RbPH2 (C2/c) by DFT-r2SCAN -> electron effective mass along b 0.46 mₑ, conduction-band effective mass along the bc-plane normal 0.49 mₑ, effective electron mass in the c direction 0.81 mₑ
TlAlBr4 (P2/c) by r²SCAN+rVV10 -> electron effective mass at 7° from the c axis 5.3 mₑ, effective mass of electrons in the plane perpendicular to that direction 0.79 mₑ
warwickite MgGaO(BO3) by DFT-r2SCAN -> electron effective mass along b 0.36 mₑ, effective electron mass in the c direction 0.47 mₑ, a-axis electron effective mass 0.50 mₑ
Li2O2 (Immm) by DFT-r2SCAN -> electron effective mass along b 0.31 mₑ, a-axis electron effective mass 1.9 mₑ, effective electron mass in the c direction 5.5 mₑ
LiGaSiO4 (Pna21) by DFT-r2SCAN -> a-axis electron effective mass 0.46 mₑ, effective electron mass in the c direction 0.50 mₑ, electron effective mass along b 0.52 mₑ
C6H5Ag2BrO5S (P21/c) by r²SCAN+rVV10 -> electron effective mass along b 5.8 mₑ, conduction-band effective mass at 3° from the normal to the (001) plane 8.8 mₑ, electron effective mass along a direction 3° from [100] 21 mₑ
TlBiMnCl6 (P-31c) by r²SCAN+U+rVV10 -> conduction-band effective mass parallel to the ab plane 1.3 mₑ, effective electron mass in the c direction 1.8 mₑ
Na2YRhO4 (P2/m) by DFT-r2SCAN -> electron effective mass along b 0.97 mₑ, electron effective mass at 2° from the normal to the bc plane 1.1 mₑ, electron effective mass at 2° from the c axis 1.5 mₑ